Li2KSb, thin (010)-oriented layer, ~14 Å thick, indexed on the ordered crystal's axes, outermost Li replaced by Na; TM; theoretical smallest valence-to-conduction band gap at the same k-point 0.484 eV
Zn6Cu2Mn(100) surface (space group #12), 10.5 Å thick film; r2SCAN+rVV10 (remark: not the ground state); magnetic moment 0.42 Bohr magnetons per atom
Ni6PdCo3(010) surface (space group #11), 7.0 Å thick film; N12 (remark: doubtful: it includes the strain energy of another functional's geometry); surface energy 2.35 J/m²
Ag6Nb2Ta (space group #166); PET-OMat-S (machine-learned potential); transverse wave speed cT in a polycrystalline solid 2.157 km/s; Debye temperature from elastic constants 277.4 K
Mo4SeS2Te5 (space group #8); r2SCAN+rVV10; mh* (harmonic average over directions) 1.497 m_e; mixing energy relative to Mo4S3Te5 and Mo4Se3Te5 in the Cm structure -4.397 meV per atom
NbCoAl5 (space group P4/mmm), neutral Co-on-Al antisite (11-fold site), 28-atom cell; r²SCAN; electronic DOS in a window of about ±0.4 eV centered on the Fermi energy 0.400 states/eV per atom
AlGaMn (space group #131), neutral H interstitial defect, 24 atoms per supercell; r²SCAN; maximum displacement of a host atom from its unrelaxed position 0.162 Å
TaTlSe3 (space group #62); AM05; theoretical smallest valence-to-conduction band gap at the same k-point 0.499 eV
Sr3BaPBr5 (space group #44); r²SCAN; electron band mass 0.51 m_e
Mg2PdSn2 (space group I41/amd), (001) surface, 19.6 Å film; HSE06 (remark: doubtful: it includes the strain energy of another functional's geometry); surface energy 0.79 J/m²
FeAg3C6N6 (space group P-31m), P substituting for C, 1 in 12; PBEsol; a-axis lattice constant 6.705 Å; cell parameter along the c axis 7.417 Å; average distance from the impurity site to its closest neighbour 1.484 Å; change in average atomic volume 0.788 %
AlIn3N4 (space group #25); r2SCAN+D3(BJ); theoretical max. energy gap near EF 0.615 eV; theoretical energy of the lowest unoccupied state relative to the highest occupied state 0.615 eV
SnGe11 (space group #6); HSE12s; electronic DOS in a window of about ±0.4 eV centered on the Fermi energy 0.016 states/eV per atom
Ga7Zn5La (space group #5); HSE06 (remark: doubtful); electronic DOS in a window of about ±0.4 eV centered on the Fermi energy 0.305 states/eV per atom
zinc-blende InP, Hf substituting for In, 1 of 16 replaced; LAK; M_tot per cell 0.926 Bohr magnetons; largest on-site spin moment 0.402 Bohr magnetons
PtPd5Yb2 (space group #139); PBEsol; electronic DOS in a window of about ±0.4 eV centered on the Fermi energy 4.553 states/eV per atom; isotropic shear modulus μ (Hill approximation) 54.98 GPa; aggregate Young's modulus Y (VRH) 146.8 GPa; highest zone-center phonon frequency of the computed cell 183.8 cm^-1; mixing energy relative to YbPt3 and YbPd3 in the Pm-3m structure -4.572 meV per atom; ν (Hill average) 0.335